Computed values

r²SCAN ΔSCF predicts that the N_O–Ge_Zr complex in baddeleyite (zirconium dioxide) (charge -1, on the O site with 4 Zr at 2.15 to 2.27 Å, atom: Zr with 6 O at 2.06 to 2.28 Å and 1 N at 2.26 Å, 2.3 Å from the defect) (remark: such values missed their lab check, which had only other elements) has a change in zirconium 3d binding energy from its perfect-crystal value of -0.61 eV, an initial-state term of ΔEB(Zr 3d) (defective minus perfect crystal) of -0.51 eV and a final-state term of the Zr 3d CLS (referenced to the defect-free bulk) of -0.10 eV.

ωB97M-V//ωB97X-D3(BJ) predicts that the gas-phase dissociative electron attachment e⁻ + SnH3(NHMe) → SnH2(NHMe) + H⁻ (remark: not checked against measurements) has an Eth (thermochemical, 0 K) of 2.28 eV.

transition-state theory on optB88-vdW//r²SCAN+rVV10 gives the reaction C2H5O* → C2H4 + OH* at a full inhibitor layer of ethanol (bound by EtOH + OH* → C2H5O* + H2O; 3.4 per nm²) on amorphous MoO3 with 4.1 OH per nm² (a model of molybdenum's native oxide) (1.46 nm² cell) (remark: r2SCAN+rVV10 missed its lab check on layers' densities and losses; from a constrained structure, not a true saddle; one patch of a glass that a learned potential made; the loss may only thin the layer; with estimated vibrations) a log₁₀ of the net reaction rate per surface site (s⁻¹) at 150 °C, side reactions ignored of -3.2, a log₁₀ of the net reaction rate per surface site (s⁻¹) at 250 °C, side reactions ignored of 0.0, a log₁₀ of the net reaction rate per surface site (s⁻¹) at 350 °C, side reactions ignored of 2.2 and a log₁₀ of the net reaction rate per surface site (s⁻¹) at 450 °C, side reactions ignored of 3.8.

r²SCAN+rVV10//PBE0-D3(BJ) predicts that the gas-phase reaction CH3NCH2 → CH2NCH2 + H (remark: not checked against measurements) has an enthalpy of reaction at 298 K of 339.8 kJ/mol.